Cs3Tl(SO4)2 (P-3m1)
functional: r²SCAN
average Bader charge of Cs: 0.90 e
average Bader charge of Tl: 0.87 e
average Bader charge of S: 4.03 e
average Bader charge of O: -1.45 e

ordered SrGa<sub>1.5</sub>Al<sub>2.5</sub> (Ibam, #72)
functional: r²SCAN
average Bader charge of Sr: 1.35 e
average Bader charge of Ga: -1.75 e
average Bader charge of Al: 0.51 e

Mg5Pd3 (P-62m)
functional: r²SCAN
average Bader charge of Mg: 1.49 e
average Bader charge of Pd: -2.48 e

F<sub>12</sub>FeH<sub>3</sub>K<sub>4</sub>Na<sub>2</sub> (P2, #3)
functional: r2SCAN+U
average Bader charge of K: 0.90 e
average Bader charge of Na: 0.90 e
average Bader charge of Fe: 2.12 e
average Bader charge of H: 0.73 e
average Bader charge of F: -0.81 e

F<sub>6</sub>OsRb<sub>2</sub> (P-3m1, #164)
functional: r²SCAN
average Bader charge of Rb: 0.93 e
average Bader charge of Os: 2.31 e
average Bader charge of F: -0.69 e

Sc2Fe2GeSiC (Cm)
functional: r²SCAN
average Bader charge of Sc: 1.63 e
average Bader charge of Fe: 0.16 e
average Bader charge of Ge: -1.09 e
average Bader charge of Si: -0.81 e
average Bader charge of C: -1.66 e

Cd(CH<sub>4</sub>N<sub>2</sub>S)<sub>2</sub>(SCN)<sub>2</sub> (P-1, #2)
functional: r2SCAN+rVV10
average Bader charge of Cd: 1.18 e
average Bader charge of C: 0.82 e
average Bader charge of N: -1.35 e
average Bader charge of H: 0.48 e
average Bader charge of S: -0.05 e

Co<sub>2</sub>H<sub>6</sub>PaV (R-3m, #166)
functional: r²SCAN
average Bader charge of Pa: 2.05 e
average Bader charge of V: 1.21 e
average Bader charge of Co: -0.16 e
average Bader charge of H: -0.49 e

C<sub>16</sub>H<sub>14</sub>F<sub>6</sub>N<sub>4</sub>O<sub>6</sub>S<sub>2</sub>Te<sub>2</sub> (P-1, #2)
functional: r2SCAN+rVV10
average Bader charge of F: -0.67 e

In<sub>5</sub>Mn (I4/mcm, #140)
functional: r²SCAN
average Bader charge of Mn: 0.26 e
average Bader charge of In: -0.05 e

InSb4F13 (I-4)
functional: r²SCAN
average Bader charge of In: 0.99 e
average Bader charge of Sb: 2.24 e
average Bader charge of F: -0.77 e

ZrCo2Ni4 (I4/mmm)
functional: r²SCAN
average Bader charge of Zr: 1.70 e
average Bader charge of Co: 0.05 e
average Bader charge of Ni: -0.45 e

Ag<sub>2</sub>PaRb<sub>2</sub>Se<sub>4</sub> (C2/m, #12)
functional: r2SCAN+rVV10
average Bader charge of Rb: 0.80 e
average Bader charge of Ag: 0.21 e
average Bader charge of Pa: 2.09 e
average Bader charge of Se: -1.03 e

Y4AuAl3 (P4/mmm)
functional: r²SCAN
average Bader charge of Y: 1.46 e
average Bader charge of Au: -1.82 e
average Bader charge of Al: -1.34 e

CsF<sub>4</sub>HgLi (P2<sub>1</sub>/m, #11)
functional: r²SCAN
average Bader charge of Cs: 0.92 e
average Bader charge of Li: 0.90 e
average Bader charge of Hg: 1.30 e
average Bader charge of F: -0.78 e

Tl6SeS2 (P31m)
functional: r2SCAN+rVV10
average Bader charge of Tl: 0.47 e
average Bader charge of Se: -0.87 e
average Bader charge of S: -0.96 e